According to DFT (r2SCAN), an O atom (bonded to 3 Zn; to 4 Zn without the defect; 2.82 Å from the defect) at an O vacancy holding one H (charge +1; as H on metal; the missing O was bonded to 4 Zn; nearest metals Zn at 1.8 Å, Zn at 1.8 Å, Zn at 2.4 Å, Zn at 2.9 Å and Zn at 3.1 Å) in amorphous In-Zn oxide (In:Zn = 1:5) (remark: not checked against measurements; a learned potential made the glass; without the cell's charged background, about 0.2 eV higher per unit of positive charge; with the core hole its sign may differ) has an O 1s XPS binding energy shift (initial-state approximation) referenced to the mean of all O sites in the defect-free film of -0.57 eV and a ΔEB(O 1s, initial state) with respect to the same site in the defect-free cell of -0.67 eV.

According to DFT (r2SCAN), an O atom (bonded to 1 In and 3 Zn; 3.37 Å from the defect) at an O vacancy holding one H (charge +1; as H on metal; the missing O was bonded to 3 In; nearest metals In at 1.9 Å, In at 2.1 Å, In at 2.1 Å, Zn at 3.2 Å and Zn at 3.4 Å) in amorphous InGaZnO4 of low density (4.75 g/cm³) (remark: not checked against measurements; a learned potential made the glass; without the cell's charged background, about 0.2 eV higher per unit of positive charge; with the core hole its sign may differ) has an O 1s XPS binding energy shift (initial-state approximation) referenced to the mean of all O sites in the defect-free film of 0.68 eV and a ΔEB(O 1s, initial state) with respect to the same site in the defect-free cell of 0.28 eV.

According to DFT (r2SCAN), an O atom (bonded to 2 In, 1 Ga and 1 Zn; 3.04 Å from the defect) at interstitial H (charge +1; as a hydroxyl; nearest metals Ga at 2.4 Å, Zn at 2.7 Å, Zn at 2.8 Å, Zn at 2.9 Å and Ga at 3.0 Å) in amorphous In-Ga-Zn oxide (In:Ga:Zn = 3:1:1) (remark: not checked against measurements; a learned potential made the glass; without the cell's charged background, about 0.2 eV higher per unit of positive charge; with the core hole its sign may differ) has an O 1s XPS binding energy shift (initial-state approximation) referenced to the mean of all O sites in the defect-free film of -0.06 eV and a ΔEB(O 1s, initial state) with respect to the same site in the defect-free cell of 0.07 eV.

At the DFT (r2SCAN) level, an O atom (bonded to 2 In and 1 Ga; 3.65 Å from the defect) at interstitial H (charge -1; as H on metal; nearest metals In at 1.8 Å, In at 2.0 Å, Ga at 2.8 Å, In at 3.0 Å and In at 3.6 Å) in amorphous In-Ga oxide (In:Ga = 1:2) (remark: not checked against measurements; a learned potential made the glass; usually not the lowest form at this charge; includes a lasting rearrangement of the glass; without the cell's charged background, about 0.2 eV higher per unit of positive charge; with the core hole its sign may differ) shows an O 1s XPS binding energy shift (initial-state approximation) referenced to the mean of all O sites in the defect-free film of -0.67 eV and a ΔEB(O 1s, initial state) with respect to the same site in the defect-free cell of -0.09 eV.

At the DFT (r2SCAN) level, an O atom (bonded to 4 Zn; 2.66 Å from the defect) at an O vacancy holding one H (charge +1; as H on metal; the missing O was bonded to 1 In, 1 Ga and 2 Zn; nearest metals Ga at 1.8 Å, Zn at 2.0 Å, In at 2.1 Å, Zn at 2.7 Å and Zn at 3.0 Å) in a-InGaZnO (In:Ga:Zn = 5:1:6) (remark: not checked against measurements; a learned potential made the glass; without the cell's charged background, about 0.2 eV higher per unit of positive charge; with the core hole its sign may differ) shows an O 1s XPS binding energy shift (initial-state approximation) referenced to the mean of all O sites in the defect-free film of 0.41 eV and a ΔEB(O 1s, initial state) with respect to the same site in the defect-free cell of 0.57 eV.

According to DFT (r2SCAN), an O atom (bonded to 2 In and 2 Zn; to 3 In and 1 Zn without the defect; 2.02 Å from the defect) at an O vacancy (charge +2; the missing O was bonded to 2 In and 2 Zn; nearest metals Zn at 2.1 Å, In at 2.4 Å, In at 2.5 Å, Zn at 2.5 Å and In at 3.2 Å) in a-InGaZnO (In:Ga:Zn = 3:1:2) (remark: not checked against measurements; a learned potential made the glass; without the cell's charged background, about 0.2 eV higher per unit of positive charge; with the core hole its sign may differ) has an O 1s XPS binding energy shift (initial-state approximation) referenced to the mean of all O sites in the defect-free film of 0.37 eV and a ΔEB(O 1s, initial state) with respect to the same site in the defect-free cell of 0.30 eV.

At the DFT (r2SCAN) level, an O atom (bonded to 2 In and 1 Ga; 2.25 Å from the defect) at an O vacancy (charge 0; the missing O was bonded to 2 In, 1 Ga and 1 Zn; nearest metals Ga at 1.6 Å, In at 1.7 Å, Zn at 2.1 Å, In at 2.5 Å and In at 3.5 Å) in a-InGaZnO (In:Ga:Zn = 2:3:1) (remark: not checked against measurements; a learned potential made the glass; with the core hole its sign may differ) shows an O 1s XPS binding energy shift (initial-state approximation) referenced to the mean of all O sites in the defect-free film of -0.01 eV and a ΔEB(O 1s, initial state) with respect to the same site in the defect-free cell of 0.26 eV.

According to DFT (r2SCAN), an O atom (bonded to 4 In; 3.44 Å from the defect) at an O vacancy holding one H (charge +1; as H on metal; the missing O was bonded to 3 In; nearest metals In at 2.0 Å, In at 2.1 Å, In at 2.2 Å, In at 3.7 Å and In at 3.7 Å) in amorphous InGaO_x (In/Ga = 3/1) (remark: not checked against measurements; a learned potential made the glass; without the cell's charged background, about 0.2 eV higher per unit of positive charge; with the core hole its sign may differ) has an O 1s XPS binding energy shift (initial-state approximation) referenced to the mean of all O sites in the defect-free film of 0.28 eV and a ΔEB(O 1s, initial state) with respect to the same site in the defect-free cell of 0.13 eV.

According to DFT (r2SCAN), an O atom (bonded to 2 In and 1 Ga; 3.11 Å from the defect) at interstitial H (charge +1; as a hydroxyl; nearest metals In at 2.5 Å, Ga at 2.7 Å, In at 2.7 Å, In at 2.8 Å and In at 3.1 Å) in a-InGaZnO (In:Ga:Zn = 2:1:1) (remark: not checked against measurements; a learned potential made the glass; without the cell's charged background, about 0.2 eV higher per unit of positive charge; with the core hole its sign may differ) has an O 1s XPS binding energy shift (initial-state approximation) referenced to the mean of all O sites in the defect-free film of -0.12 eV and a ΔEB(O 1s, initial state) with respect to the same site in the defect-free cell of 0.07 eV.

According to DFT (r2SCAN), an O atom (bonded to 1 In and 3 Zn; 3.98 Å from the defect) at interstitial H (charge +1; as a hydroxyl; nearest metals Zn at 2.5 Å, Zn at 2.6 Å, In at 2.8 Å, Zn at 2.9 Å and Zn at 3.0 Å) in a-InGaZnO (In:Ga:Zn = 2:1:2) (remark: not checked against measurements; a learned potential made the glass; without the cell's charged background, about 0.2 eV higher per unit of positive charge; with the core hole its sign may differ) has an O 1s XPS binding energy shift (initial-state approximation) referenced to the mean of all O sites in the defect-free film of -0.01 eV and a ΔEB(O 1s, initial state) with respect to the same site in the defect-free cell of 0.16 eV.

According to DFT (r2SCAN), an O atom (bonded to 4 In; 2.97 Å from the defect) at an O vacancy holding one H (charge +1; as H on metal; the missing O was bonded to 2 In and 1 Zn; nearest metals Zn at 1.9 Å, In at 1.9 Å, In at 2.1 Å, Zn at 3.4 Å and Zn at 3.5 Å) in amorphous In-Zn oxide (In:Zn = 1:1) (remark: not checked against measurements; a learned potential made the glass; without the cell's charged background, about 0.2 eV higher per unit of positive charge; with the core hole its sign may differ) has an O 1s XPS binding energy shift (initial-state approximation) referenced to the mean of all O sites in the defect-free film of 0.21 eV and a ΔEB(O 1s, initial state) with respect to the same site in the defect-free cell of 0.17 eV.

At the DFT (r2SCAN) level, an O atom (bonded to 1 In and 2 Ga; 2.81 Å from the defect) at interstitial H (charge -1; as a hydroxyl; nearest metals In at 2.4 Å, In at 2.5 Å, Ga at 2.9 Å, Ga at 2.9 Å and In at 3.1 Å) in a-InGaZnO (In:Ga:Zn = 4:2:3) (remark: not checked against measurements; a learned potential made the glass; it may ionize in a larger cell; metals trap two of the electrons, and in HSE06 such forms are almost never as stable as charge +1; includes a lasting rearrangement of the glass; without the cell's charged background, about 0.2 eV higher per unit of positive charge; with the core hole its sign may differ) shows an O 1s XPS binding energy shift (initial-state approximation) referenced to the mean of all O sites in the defect-free film of 0.40 eV and a ΔEB(O 1s, initial state) with respect to the same site in the defect-free cell of 0.06 eV.